DFT results

When intermetallic Sc2ZnGa [P4/mmm, #123] is calculated with HSE06, the electronic density of states near the Fermi level (within about 0.2 eV) is 0.450 states/eV per atom and the mean carrier speed at the Fermi energy is 5.157 10⁵ m/s.

We ran LDA on intermetallic CaTi2Pt3 [P4/mmm, #123] and found that its electronic density of states near the Fermi level (within about 0.2 eV) is 1.031 states/eV per atom.

We ran WC on CdSn3 [I4/mmm] (remark: doubtful) and found that its electronic density of states near the Fermi level (within about 0.2 eV) is 0.536 states/eV per atom and its mean carrier speed at the Fermi energy is 10.27 10⁵ m/s.

When Nb3As [Pm-3n] is calculated with BEEF-vdW (remark: doubtful), the electronic density of states near the Fermi level (within about 0.2 eV) is 0.578 states/eV per atom.

We ran HISS on tetragonal GeP and found that its electronic density of states near the Fermi level (within about 0.2 eV) is 0.163 states/eV per atom and its mean carrier speed at the Fermi energy is 18.20 10⁵ m/s.

We ran PBEsol on intermetallic Ti2TaMo2 [R-3m, #166] and found that its electronic density of states near the Fermi level (within about 0.2 eV) is 1.153 states/eV per atom, its arithmetic mean of the Voigt and Reuss shear moduli is 65.36 GPa, its Hill Young's modulus EH is 175.9 GPa, its elastic stiffness coefficient c11 is 273.1 GPa, its elastic stiffness coefficient c12 is 157.4 GPa and its elastic stiffness coefficient c13 is 136.5 GPa.

We ran r²SCAN+D3(BJ)-ATM on intermetallic HfRhPdCu [Pmmm, #47] and found that its electronic density of states near the Fermi level (within about 0.2 eV) is 0.210 states/eV per atom and its mean carrier speed at the Fermi energy is 3.614 10⁵ m/s.

We ran HSE06 on GeSi6C [P3m1, #156] and found that its electronic density of states near the Fermi level (within about 0.2 eV) is 0.041 states/eV per atom.